| Compound | Case | Theory | Remark | Result |
|---|---|---|---|---|
| corundum (Al2O3) | interstitial silicon atom | r²SCAN with HSE06 band edges | a lower state may be missing; the host's gap may be too narrow | (-2/-4) thermodynamic transition level below the conduction band edge 0.59 eV |
| interstitial O in amorphous Ga-Zn oxide (Ga:Zn = 1:2) | at a site where it rests at charge 0 as a peroxide ion, with O bonded to Zn at 1.96 Å, Ga at 1.98 Å, and O bonded to Ga at 1.89 Å, Zn at 2.08 Å | HSE06 (relaxed in HSE06) | a learned potential made the glass; not checked against measurements, and a related check on crystals missed; the RPA puts such levels lower in energy; one site in one model | (0/-2) thermodynamic transition level below the conduction band edge 1.66 eV |
| F-for-O substitution in amorphous Ga-Zn oxide with 5 Ga to every 1 Zn | site: O, original bonds: O–Ga 1.86 Å, O–Ga 1.86 Å, O–Ga 1.95 Å | HISS | a learned potential made the glass; not checked against measurements; one site in one model; one of its charges may have a lower form | (+1/-1) thermodynamic transition level below the conduction band edge 0.65 eV |
| an adatom of Fe on free-standing monolayer h-BN | - | r²SCAN+rVV10 | the conduction band edge is a weakly bound state; such values missed their lab check | (+1/0) thermodynamic transition level below the conduction band edge 4.21 eV; (0/-1) thermodynamic transition level below the conduction band edge 0.76 eV |